With r2SCAN ΔSCF, we obtain for Pd on Al's site in alpha-Al2O3 in R-3c (charge -3, atom: Pd with 3 O at 2.10 Å, part of the defect) (remark: such values missed their lab check, which had only other elements) a Pd 3d core-level shift with respect to Pd_Al in the +1 charge state of -9.93 eV, a Pd 3d initial-state CLS vs. Pd_Al (q = +1) of -10.99 eV and a final-state contribution to the Pd 3d core-level shift relative to Pd on the Al site in charge state +1 of 1.06 eV. With PBEsol ΔSCF on r2SCAN geometries, we obtain for Pd on Hf's site in monoclinic HfO2 in P21/c (charge 0, atom: Pd with 6 O at 1.96 to 2.16 Å, part of the defect) (remark: such values missed their lab check, which had only other elements; less sure, as charge may have moved towards the hole) a Pd 3d core-level shift with respect to Pd_Hf in the -2 charge state of 2.94 eV. Calculations on the point defect Pd_Zr in monoclinic ZrO2 in P21/c, No. 14 (charge 0, atom: Pd with 6 O at 1.96 to 2.15 Å, part of the defect) with r2SCAN ΔSCF (remark: such values missed their lab check, which had only other elements) yield a Pd 3d core-level shift with respect to Pd_Zr in the -2 charge state of 3.09 eV, a Pd 3d initial-state CLS vs. Pd_Zr (q = -2) of 3.84 eV and a final-state contribution to the Pd 3d core-level shift relative to Pd on the Zr site in charge state -2 of -0.75 eV.